rev-vdW-DF2 predicts that Ti2SnSe6 (P-31m) (at 0.5 GPa) has a density of states within about 0.2 eV of the Fermi level of 0.401 states/eV per atom.
HSE06 hybrid DFT gives AlCd₃Pt₄ (I4/mmm) a density of states within about 0.2 eV of the Fermi level of 0.199 states/eV per atom, a shear modulus (Hill average) of 58.15 GPa, a Young's modulus (Hill average) of 155.9 GPa, an elastic constant C11 of 214.5 GPa, an elastic constant C12 of 134.1 GPa and an elastic constant C13 of 137.0 GPa.